{"formula": "trigonal Ir₂LaO₆ (0001)", "sg": "P3̄1m, trigonal", "xc": "DFT-r2SCAN", "surface energy per unit area [J m⁻²]": 1.0}
{"formula": "TiVB2", "sg": "Amm2", "case": "(001) surface", "xc": "DFT-r2SCAN", "surface energy per unit area [J m⁻²]": 2.9}
{"formula": "trigonal CaBa₂O₃ (101̄2)", "sg": "P3̄m1, trigonal", "xc": "DFT-r2SCAN", "surface energy per unit area [J m⁻²]": 0.4}
{"formula": "hexagonal Zn₂Pd₃Er (101̄4)", "sg": "P6₃/mmc, hexagonal", "xc": "DFT-r2SCAN", "surface energy per unit area [J m⁻²]": 1.3}
{"formula": "trigonal MgAs₂O₆ (112̄2)", "sg": "P3̄1m, trigonal", "xc": "DFT-r2SCAN", "surface energy per unit area [J m⁻²]": 1.1}
{"formula": "hexagonal NiYP (101̄4)", "sg": "P6₃/mmc, hexagonal", "case": "no spin", "xc": "DFT-r2SCAN", "surface energy per unit area [J m⁻²]": 1.4}
{"formula": "tetragonal Nb₄Ta₃Ag₈SbO₂₄ (101)", "sg": "I4/mmm, tetragonal", "xc": "DFT-r2SCAN", "remark": "perhaps lowered by a distortion", "surface energy per unit area [J m⁻²]": 1.1}
{"formula": "rhombohedral Rh₃NiMg₄ (112̄6)", "sg": "R3̄m, rhombohedral", "case": "no spin", "xc": "DFT-r2SCAN", "surface energy per unit area [J m⁻²]": 1.9}
{"formula": "MgZn2O3", "sg": "Cmc21", "case": "(010) surface", "xc": "r2SCAN+rVV10", "surface energy per unit area [J m⁻²]": 1.4}
{"formula": "hexagonal SrNaAs (112̄1)", "sg": "P6̄2m, hexagonal", "xc": "DFT-r2SCAN", "remark": "may be polar", "surface energy per unit area [J m⁻²]": 0.7}
{"formula": "tetragonal Al₅Cu (103)", "sg": "P4/mmm, tetragonal", "xc": "r2SCAN+rVV10", "surface energy per unit area [J m⁻²]": 1.1}
{"formula": "triclinic Mo₈CdCa₇Ba₈F₅₆ (001)", "sg": "P1, triclinic", "xc": "r2SCAN+U", "surface energy per unit area [J m⁻²]": 0.5}